WZn3N4 [Pmn2_1], temperature: 300, mass of: W, mass: 96.0 | Boltzmann equation in r²SCAN, with W's mass set to 96 | Tr(κph)/3 at T = 300 K from the phonon Boltzmann equation at the r2SCAN level, with one atomic species assigned a different mass 31.46 W/m·K | largest eigenvalue of κ_lat (r2SCAN, phonon BTE, T = 300 K, one element's mass altered) 35.25 W/m·K | r2SCAN BTE phonon thermal conductivity κph in the direction of poorest heat conduction at 300 K, with one element assigned a different mass 28.64 W/m·K | lattice thermal conductivity anisotropy κ_max/κ_min at 300 K with one element's mass changed (BTE, r2SCAN) 1.23 | r2SCAN BTE isotope-pure κph at T = 300 K, averaged over directions, with one element assigned a different mass 33.15 W/m·K | mean relative phonon linewidth at 300 K (BTE, r2SCAN, one element's mass changed) 1.19 %
BeZn3S4 [I-42m], temperature: 300, grain: 20 | Boltzmann equation in r²SCAN | isotropic average of the lattice thermal conductivity tensor at 300 K (Boltzmann transport, r2SCAN meta-GGA) 18.89 W/m·K | minimum over directions of the lattice thermal conductivity κl at 300 K from r2SCAN Boltzmann transport 18.51 W/m·K | ratio of maximum to minimum directional lattice thermal conductivity at 300 K from the Boltzmann transport equation with the r2SCAN functional 1.06 | average phonon linewidth-to-frequency ratio at 300 K from the Boltzmann transport equation with r2SCAN 0.75 % | wave-like tunneling fraction of the lattice thermal conductivity at 300 K from the Boltzmann transport equation with r2SCAN 0.55 % | r²SCAN κl,avg at T = 300 K and grain size d = 20 nm 2.91 W/m·K
(310) A15 AuV3 surface | DFT-r2SCAN | specific surface energy 2.4 J/m^2
Ge2SeS [P2_1/m] | derived from AMSET without the carriers' screening of phonons (r²SCAN's bands fitted to HSE06's, with spin-orbit coupling), and from the phonons' Boltzmann equation (r²SCAN+rVV10) | figure of merit zT at 600 K and optimal hole doping, with κl scaled from its 300 K value 0.453
sellaite (MgF2) | DFT-r2SCAN | crystallographic density Dx 3.18 g cm⁻³ | energy relative to competing phases -3803 meV/atom | E_coh 4.99 eV per atom; vs expt.: density 3.18 g/cm³ (Irtran-1), cohesive energy 4.91 eV per atom (heats of formation)
(10-11) BiAcLi surface [P-6m2] | r²SCAN+rVV10 | specific surface energy 0.8 J/m^2
Sc6TeO12 [R-3] | DFT-r2SCAN | computed band gap Eg 4.3 eV
BeCd3S4 [Pmn2_1], temperature: 300 | DFT-r2SCAN | r2SCAN Boltzmann-transport lattice thermal conductivity κl along the best-conducting direction at 300 K 5.85 W/m·K | average lattice thermal conductivity κL at 300 K without isotope scattering (Boltzmann transport equation, r2SCAN) 5.74 W/m·K | Γ_4ph/Γ_total of heat-carrying phonons at 300 K (r2SCAN, BTE) 12.6 % | r2SCAN BTE mean free path Λ50 at 50% thermal conductivity accumulation at 300 K 159.6 nm | phononic thermal conductivity κph parallel to the crystallographic a axis at 300 K from the BTE at the r2SCAN level 5.61 W/m·K | b-axis κl at T = 300 K obtained by solving the BTE with the r²SCAN functional 5.30 W/m·K
GaCu2BS4 [I-4], gap: HSE06, wavelength: 589, thickness: 500 | r²SCAN with independent particles and HSE06's gap | polarization-dependent absorption edge shift 0.13 eV | α(589 nm) 0.00 per μm | photovoltaic efficiency limit for an absorber thickness of 500 nm 2.9 % | IPA optical dielectric constant 6.83 | Abbe number (νd) 12.7
Ba3Sr4O7 [R-3m] | DFT-HSE06 | computed direct band gap 4.05 eV
GeTa2O6 [C2/c] | DD-r²SCANH with spin-orbit coupling | DD-r2SCANH minimum direct gap minus fundamental gap 0.04 eV
GaP, temperature: 300 | DFT-r2SCAN | r2SCAN Boltzmann-transport lattice thermal conductivity κl along the best-conducting direction at 300 K 102.16 W/m·K | average lattice thermal conductivity κL at 300 K without isotope scattering (Boltzmann transport equation, r2SCAN) 113.07 W/m·K | Γ_4ph/Γ_total of heat-carrying phonons at 300 K (r2SCAN, BTE) 14.8 % | r2SCAN BTE mean free path Λ50 at 50% thermal conductivity accumulation at 300 K 727.4 nm | phononic thermal conductivity κph parallel to the crystallographic a axis at 300 K from the BTE at the r2SCAN level 102.16 W/m·K | b-axis κl at T = 300 K obtained by solving the BTE with the r²SCAN functional 102.16 W/m·K; vs expt.: thermal conductivity 77 W/(m K) (zincblende, 298 K)
NaTi2N3 [I4/mmm] | DFT-r2SCAN | crystallographic density Dx 3.63 g cm⁻³ | E_coh 5.61 eV per atom
ZrHfN2 [P4/mmm] | DFT-r2SCAN | plasma energy ħω_p (r2SCAN) 9.06 eV | electrical resistivity of a square nanowire 8 nm wide at 300 K (r2SCAN) 21.2 μΩ cm | phonon contribution to the resistivity at 77 K (Ziman formula, r2SCAN meta-GGA) 1.73 μΩ cm | τ_Drude (300 K, r2SCAN) 4.1 fs | temperature coefficient of the phonon-limited resistivity at 300 K in r2SCAN 0.411 % per K | resistivity anisotropy ρ_max/ρ_min (r2SCAN) 1.00
CsAsTeO6 [P312] | DFT-r2SCAN | electronic part of the relative permittivity at the r²SCAN level 2.95
calcite-type GaBO3 [R-3c] | DFT-HSE06 | lattice thermal conductivity along the most conductive direction at 300 K from the Boltzmann transport equation with HSE06 15.87 W/m·K | κL enhancement of the isotopically pure crystal over natural abundance at 300 K in HSE06 1.88 %